crystal  system  functional  remark  result
the reaction CH3CH2CH2CH3* → CH3CH2CH2CH2* + H* on Si/Ti-terminated C54-TiSi2(131) (axes a < b < c)  -  rev-vdW-DF2  this method missed its lab check; the barrier may be too low, as DFT didn't follow the whole path  activation barrier from the adsorbed reactant 0.81 eV; energy of the transition state relative to the gas-phase reactant 0.06 eV
the reaction Ni(CO)4* → Ni(CO)3* + CO* on Ni-terminated δ-Ni2Si(100) (axes b < a < c) precovered with 22.9 Ni per nm²  1.05 nm² cell  rev-vdW-DF2  this method missed its lab check on clean surfaces' barriers; it may split as it lands  activation barrier from the adsorbed reactant 0.00 eV
dissociation of surface-bound SiCl₃N(C(CH₃)(NCH₃))(CH₃) into surface-bound N,N'-dimethylacetamidinate (Me-amd) and SiCl₃ on Ni/Si-terminated NiSi(010) (axes b < a < c)  Me-amd: N,N'-dimethylacetamidinate  rev-vdW-DF2  this method missed its lab check; a lower, chelated state may have been missed; the saddle is mainly another motion than the bond's breaking  activation barrier from the adsorbed reactant 1.09 eV
splitting of SiH₂OC(CH₃)(CHC(CH₃)(O))* on Rh(100) into co-product adsorbates acetylacetonate (acac*) and SiH₂*  acac: acetylacetonate  optB88-vdW//rev-vdW-DF2  the same calculation in rev-vdW-DF2 missed its lab check; the saddle is mainly another motion than the bond's breaking; a reactant or product has no intact minimum; further bonds break past the saddle  activation barrier from the adsorbed reactant 0.10 eV
dissociation of adsorbed CH₃OH into adsorbed CH₃O and H on C₂H₅-precovered Ru(0001) (5.9 C₂H₅ per nm²)  supercell area of 1.02 nm²  RPBE//rev-vdW-DF2  the reactant is unbound in this method, so this means little  activation barrier from the adsorbed reactant 1.43 eV
the reaction Mo((CH3)3CN)2Cl2* → Mo((CH3)3CN)2Cl* + Cl* on Mo(110) precovered with 14.3 Al per nm²  1.75 nm² cell  RPBE//rev-vdW-DF2  an adsorbed state may be short-lived; it may split as it lands; the top lies below the separated reactants or products  activation barrier from the adsorbed reactant -0.12 eV
SiH₃CH₃* → SiH₂CH₃* + H* on Cl-precovered, Si-terminated tetragonal WSi₂(112) (8.0 Cl/nm²)  supercell area of 1.24 nm²  RPBE//rev-vdW-DF2  the surface itself rearranges; the layer rearranges into a lower form than its reference; the layer has a lower arrangement that the search missed; counts from the reactant's rearranged layer; the top may be too high, as its layer is in a higher form than the reactant's; may include a further rebuilding of the surface; the reactant is unbound in this method, so this means little  activation barrier from the adsorbed reactant 2.64 eV
Al(CH₃)₂Br(ads) → Al(CH₃)₂(ads) + Br(ads) on Al-terminated D023-ZrAl₃(110)  -  RPBE//rev-vdW-DF2  -  activation barrier from the adsorbed reactant 0.03 eV; energy of the transition state relative to the gas-phase reactant -0.61 eV
CHCN* → CH* + CN* on Hf/N-terminated HfN(100)  -  RPBE//rev-vdW-DF2  the barrier may be too low, as DFT didn't follow the whole path  activation barrier from the adsorbed reactant 2.59 eV
dissociation of adsorbed CH₃CH(CH₃)NC(CH₃)NC(CH₃)CH₃ into CH₃CH(CH₂)NC(CH₃)NC(CH₃)CH₃* and H* on Al-terminated NiAl(100)  -  r²SCAN+rVV10//rev-vdW-DF2  the same calculation in rev-vdW-DF2 missed its lab check  activation barrier from the adsorbed reactant 1.10 eV; energy of the transition state relative to the gas-phase reactant -2.68 eV
reaction AlH(EtCp)* → AlH* + (EtCp)* on Al/Ru-terminated RuAl(110)  -  optB88-vdW//rev-vdW-DF2  the same calculation in rev-vdW-DF2 missed its lab check; an adsorbate's ring lies on the surface, and has nearly left its metal  activation barrier from the adsorbed reactant 0.56 eV
the reaction CH2CHCH* → CHCHCH* + H* on Pt(111)  -  optB88-vdW//rev-vdW-DF2  the same calculation in rev-vdW-DF2 missed its lab check  activation barrier from the adsorbed reactant 0.92 eV
the reaction Ti(CH3)Cl3* → TiCl3* + CH3* on Al-terminated γ-TiAl(110) precovered with 17.5 Al per nm²  1.37 nm² cell  optB88-vdW//rev-vdW-DF2  the same calculation in rev-vdW-DF2 missed its lab check on clean surfaces' barriers; the path may rise further; only an estimate, as no saddle converged  activation barrier from the adsorbed reactant 0.09 eV; energy of the transition state relative to the gas-phase reactant -0.48 eV
CO* elimination from Ir(acac)(CO)₂* to Ir(acac)(CO)* on Ir(111) precovered by 11.2 Al per nm²  1.61 nm² cell, acac: acetylacetonate  optB88-vdW//rev-vdW-DF2  the same calculation in rev-vdW-DF2 missed its lab check on clean surfaces' barriers; the surface itself rearranges; a bond is so stretched that an adsorbate may be little more than its pieces; the layer rearranges into a higher form than its reference, and a lower one may exist; it may split as it lands; the search may have missed a lower arrangement of the layer; a lower path, on which other bonds change too, may exist; DFT didn't follow the whole path  activation barrier from the adsorbed reactant 0.68 eV
SiIOC(CH₃)(CHC(CH₃)(O))* → SiOC(CH₃)(CHC(CH₃)(O))* + I* on Co/Si-terminated CoSi₂(110)  -  optB88-vdW//rev-vdW-DF2  the same calculation in rev-vdW-DF2 missed its lab check; DFT didn't follow the whole path  activation barrier from the adsorbed reactant 0.35 eV
the reaction Co(acac)2* → Co(acac)* + acac* on Co/Si-terminated CoSi(100) precovered with 10.2 H per nm²  1.56 nm² cell, acac: acetylacetonate  optB88-vdW//rev-vdW-DF2  the same calculation in rev-vdW-DF2 missed its lab check on clean surfaces' barriers; DFT didn't follow the whole path  activation barrier from the adsorbed reactant 1.64 eV; energy of the transition state relative to the gas-phase reactant -0.12 eV
the reaction SiHCl3* → SiCl3* + H* on Si-terminated PtSi(011) (axes b < a < c) precovered with 5.1 F per nm²  1.58 nm² cell  rev-vdW-DF2  this method missed its lab check on clean surfaces' barriers  activation barrier from the adsorbed reactant 0.81 eV; energy of the transition state relative to the gas-phase reactant 0.47 eV
the reaction SiI3* → SiI2* + I* on Si-terminated Mo5Si3(110)  -  rev-vdW-DF2  this method missed its lab check; the barrier may be too low, as DFT didn't follow the whole path; the saddle is mainly another motion than the bond's breaking  activation barrier from the adsorbed reactant 0.04 eV
reaction Co(CH3CH(CH2)NC(CH3)NCH(CH3)CH3)(iPr-amd)* → Co(iPr-amd)* + CH3CH(CH2)NC(CH3)NCH(CH3)CH3* on Co(0001)  iPr-amd: N,N'-diisopropylacetamidinate  optB88-vdW//rev-vdW-DF2  the same calculation in rev-vdW-DF2 missed its lab check; the barrier may be far too high, as the path may not begin at the reactant's lowest pose  activation barrier from the adsorbed reactant 0.51 eV
dissociation of adsorbed cyclo[C(CH₃)(SiCl₃)CHCHCHCH] into adsorbed MeCp and adsorbed SiCl₃ on Si-terminated HfSi(210), with axes b < c < a  -  RPBE//rev-vdW-DF2  the reactant is unbound in this method, so this means little  activation barrier from the adsorbed reactant 1.14 eV
reaction Sc(Me-amd)3* → Sc(Me-amd)2* + Me-amd* on Al/Sc-terminated Al3Sc(111) precovered with 6.9 H per nm²  2.03 nm² cell, Me-amd: N,N'-dimethylacetamidinate  rev-vdW-DF2  this method missed its lab check on clean surfaces' barriers; the layer rearranges into a higher form than its reference, and a lower one may exist; the search may have missed a lower arrangement of the layer  activation barrier from the adsorbed reactant 0.32 eV; energy of the transition state relative to the gas-phase reactant -1.67 eV
the reaction SiH3N(CH3)2* → SiH2N(CH3)2* + H* on Si-terminated tetragonal MoSi2(112) precovered with 8.1 Cl per nm²  1.24 nm² cell  rev-vdW-DF2  this method missed its lab check on clean surfaces' barriers; the surface itself rearranges; the layer has a lower arrangement that the search missed; the saddle has no imaginary mode on a rigid slab; may include a further rebuilding of the surface  activation barrier from the adsorbed reactant 1.50 eV
the reaction C2H2* → CHC* + H* on Ru/Si-terminated CsCl-type RuSi(110) precovered with 14.4 Si per nm²  0.97 nm² cell  optB88-vdW//rev-vdW-DF2  the same calculation in rev-vdW-DF2 missed its lab check on clean surfaces' barriers; the surface itself rearranges; an adsorbed state may be short-lived; the barrier may be too high, as the path starts above the reactants' lowest state; the barrier may be too low, as DFT didn't follow the whole path  activation barrier from the adsorbed reactant 2.01 eV
cleavage of C₂H₅* into CH₃CH* and H* on the Al/Cu-terminated (101) surface of θ-phase CuAl₂  -  r²SCAN+rVV10//rev-vdW-DF2  the same calculation in rev-vdW-DF2 missed its lab check  activation barrier from the adsorbed reactant 1.24 eV